Simulation summary

According to DFT-PBEsol, Zr3TiV2C6 in #156 has a DOS near EF (about ±0.4 eV) of 0.357 states/eV per atom, a VRH shear modulus G of 172.7 GPa, a Young's modulus (Voigt–Reuss–Hill average) of 424.8 GPa, a C11 of 478.4 GPa, a C12 of 141.9 GPa and a C13 of 162.0 GPa. According to DFT (r2SCAN), HgPb2Sn3Te6 in #12 has a DOS near EF (about ±0.4 eV) of 0.287 states/eV per atom. According to hybrid DFT (HSE06), TaTi5C4Si2 in #156 has a DOS near EF (about ±0.4 eV) of 0.243 states/eV per atom. At the WC level, FeRu3Si4 in #229 (remark: doubtful: the average over energy may be far from the value at the Fermi level itself, and can even change the other way) shows a DOS near EF (about ±0.4 eV) of 0.236 states/eV per atom. According to OFR2, MgMnPt2 in #47 (+0.75% uniaxial strain along [110]) has a DOS near EF (about ±0.4 eV) of 0.332 states/eV per atom and a highest spin moment of any atom of 3.973 μB. According to DFT-PBEsol, Pt5Au in P2/m has a DOS near EF (about ±0.4 eV) of 1.311 states/eV per atom and a largest normal-mode wavenumber at the simulation cell's Brillouin-zone center of 194.1 cm^-1. According to hybrid DFT (HSE06), W4AlGa in #65 (remark: doubtful: the average over energy may be far from the value at the Fermi level itself, and can even change the other way) has a DOS near EF (about ±0.4 eV) of 0.522 states/eV per atom. According to LAK, V2MoP3 in #155 has a DOS near EF (about ±0.4 eV) of 0.489 states/eV per atom. At the r²SCAN+rVV10 level, Ta5Al in #65 shows a DOS near EF (about ±0.4 eV) of 0.910 states/eV per atom. At the HSE06+D3(BJ) level, Pt4S2Se5Te in #156 (remark: doubtful: it relaxed to a cell whose proportions differ from the given one's by over 8%) shows a DOS near EF (about ±0.4 eV) of 0.209 states/eV per atom. According to optPBE-vdW, In4BiN3 in #215 has a DOS near EF (about ±0.4 eV) of 0.477 states/eV per atom and a mixing energy relative to InN and InBi in the F-43m structure of 368.2 meV atom⁻¹. According to DFT (LDA), Ca4ZnAg in #97 has a DOS near EF (about ±0.4 eV) of 0.848 states/eV per atom.